Calculated properties

formula & symmetry & case & theory & remark & result \\
\hline
Y3Co2Sn3 & C2/m & (010) surface, 10.8 Å film & MACE-MPA-0 (machine-learned potential) & - & specific surface energy 1.37 J m-2 \\
gallium(III) phosphide & R-3m & neutral phosphorus vacancy, 28-atom simulation cell, P-rich chemical potentials & PBEsol+D3(BJ) & doubtful: it includes the strain energy of another functional's geometry & energy of formation 2.66 eV \\
AlCuIrHf & F-43m & (110) face, film thickness 11.0 Å & PBEsol & - & N(E) within ~0.2 eV of E_F 0.518 states/eV per atom \\
GaIn2AlP3Sb & Pm & - & r2SCAN & - & V/N 25.1 Å³ per atom \\
ZnHg3Se4 & I-42m & (100) face, film thickness 15.0 Å & N12-SX & - & electron affinity (EA) 5.33 eV \\
WTaO4 & Pmn21 & (100) face, film thickness 8.3 Å & LDA & - & N(E) within ~0.2 eV of E_F 0.248 states/eV per atom \\
Zn3CdO4 & Pm & neutral zinc vacancy (site 1 of 6), 32-atom supercell, referenced to the pure elements & PBEsol & - & energy of formation 5.66 eV \\
chromium dinitride & P63/mmc & substitutional tungsten on the chromium site, 1 of 18 replaced & r2SCAN & - & computed largest energy gap near the Fermi level 0.679 eV; computed gap between the highest occupied and lowest unoccupied levels 0.679 eV \\
Mo3Ta2Ti & P4/mmm & - & EAM (force field) & without LO-TO splitting & highest phonon wavenumber at q = 0 (without LO–TO splitting) 245 1/cm \\
Mo4WTa5 & P4/mmm & - & PBEsol & without LO-TO splitting & highest phonon wavenumber at q = 0 (without LO–TO splitting) 244 1/cm \\
Co2FeZr & C2/m & neutral cobalt-on-iron antisite defect (site 1 of 2), 36-atom supercell, referenced to the pure elements & MACE-MPA-0 (machine-learned potential) & - & energy of formation 0.03 eV \\
MgZnTe2 & Pna21 & (010) surface, 17.7 Å film & HISS & doubtful: it includes the strain energy of another functional's geometry & specific surface energy 0.30 J m-2 \\
WRu5 & - & (10-10) film, about 8 Å thick ({11-20} on the underlying hexagonal axes), with Co for the outermost Ru & LDA & - & magnetic moment 0.56 Bohr magnetons per atom \\
Al6Pd4Ca & P-6m2 & neutral native palladium interstitial, supercell of 33 atoms & vdW-DF-cx & - & N(E) within ~0.4 eV of E_F 0.328 states/eV per atom \\
SrGe2P2 & R-3m & - & HSE06 & doubtful: it includes the strain energy of another functional's geometry & ΔE_f -0.42 eV/atom \\
CdZn2PbSSe3 & Pmm2 & - & BLYP & - & V/N 29.0 Å³ per atom \\
double perovskite La2MgGeO6 & - & substitutional hafnium on the magnesium site, 1 of 4 replaced & r²SCAN+D3(BJ)-ATM & doubtful: the moment doesn't fit the electron count, so bands are partly filled on this k-mesh & total spin magnetic moment of the cell 1.852 μB; maximum site-projected spin moment 0.343 μB \\
TiZrBa2O6 & Fm-3m & neutral barium-on-titanium antisite defect, 40-atom supercell, referenced to the pure elements & HSE06 & doubtful: it includes the strain energy of another functional's geometry & energy of formation 10.42 eV \\
InAgMg2S4 & Cm & - & PBEsol & - & electron effective mass m* 0.17 m₀ \\
SrCuGe & P213 & Pd substituting for Cu, 1 in 8 & r2SCAN & - & a-axis lattice constant 6.539 Å; mean dopant-site bond length (CN = 3) 2.426 Å; relative change in volume per atom 0.660 % \\
V2ZrB2 & I4/mmm & - & PET-OMat-S (machine-learned potential) & - & V/N 11.7 Å³ per atom \\
Ga2CuAgTe2Se2 & C2 & - & PBEsol & - & bulk modulus B_0 58 GPa \\
Al3Ga2NiSc3 & P31m & - & r2SCAN & - & a-axis lattice constant 6.626 Å; lattice parameter c 4.024 Å \\
Nb2TaSi6 & C222 & - & PET-OMat-S (machine-learned potential) & - & bulk modulus B_0 175 GPa \\